Simulation summary

Within HSE06 at r2SCAN's lattice, B on Al's site next to Ga on Al's site in wurtzite AlN (space group P63mc) (charge +1, C1 symmetry) is found to have an average distance between the defect B atom and 3 neighboring N atoms of 1.523 Å.